First-principles data

Compound	Symmetry	Case	Functional	Remark	Result
ordered Cs₀.₅Na₀.₅Br	P4/nmm	-	DFT (PBEsol)	doubtful: the cell is unstable against strain in DFT	elastic constant C11 -12.05 GPa; elastic constant C12 46.89 GPa; elastic constant C13 4.68 GPa; elastic constant C33 23.46 GPa; elastic constant C44 2.77 GPa
KLiNb2S6	R3	+1% biaxial strain in the (10-10) plane	DFT (r2SCAN)	-	lattice constant c 23.47 Å; density 2.675 g/cm³; mean distance to the nearest neighbour 2.447 Å; shortest distance from K to its first shell of neighbours 3.258 Å; longest distance from K to its first shell of neighbours 3.282 Å; strain normal to the (10-10) plane -0.409 %
TiAg5	Cmmm	-	DFT (LDA)	-	net moment 0.18 μB/atom
ordered Sn₀.₅Si₂.₅C	Pmm2	-	SCAN+rVV10	-	volume 14.5 Å³/atom
Cr3Si-type Nb₃Si	-	uniaxial [001] strain of +2.4%	rSCAN	-	density of states within about 0.2 eV of the Fermi level 1.124 states/eV per atom
Zr₃Te₂	I4/mmm	-3% (001) biaxial strain	r2SCAN+D3(BJ)	-	lattice constant a 3.635 Å; lattice constant c 18.46 Å; density 7.201 g/cm³; mean distance to the nearest neighbour 2.927 Å; shortest distance from Te to its first shell of neighbours 2.882 Å; longest distance from Te to its first shell of neighbours 3.106 Å
C2H6O6	P21/c	at 6 GPa	HSE06+D3	-	change in volume -15.33 %
Nb3S2	I4/mmm	-	rVV10	-	lowest optical phonon at the zone centre (negative if imaginary) 75.59 cm⁻¹
Ta5WRu6	Immm	-	DFT (PBEsol)	-	energy of formation -0.31 eV/atom
CuPTe₃	P4₂/mnm	-0.75% (001) biaxial strain	DFT (r2SCAN)	-	lattice constant a 5.617 Å; lattice constant c 17.50 Å; density 5.742 g/cm³; mean distance to the nearest neighbour 2.539 Å; shortest distance from Te to its first shell of neighbours 2.514 Å; longest distance from Te to its first shell of neighbours 2.680 Å
NbCoNiAl	F-43m	-	revTPSS	doubtful: the cell isn't fully relaxed	lowest optical phonon at the zone centre (negative if imaginary) 153.6 cm⁻¹
Cd4SSe2Te	P-4m2	+0.5% uniaxial strain along [001]	Stillinger-Weber (force field)	-	energy relative to the unstrained cell 0.132 meV/atom; uniaxial stress, positive in tension 0.300 GPa
Nb6Mo	R-3	-	GFN1-xTB (tight binding)	-	volume 18.6 Å³/atom
Co₂NiAl₄	R-3m	-	LAK	doubtful: it includes the strain energy of another functional's geometry	energy of formation -0.36 eV/atom
W3Te4	P63/m	-	hybrid DFT (HSE06)	-	theoretical band gap 0.00 eV
Ti2VMo2	R-3m	at 6 GPa	DFT (PBEsol)	-	volume 14.5 Å³/atom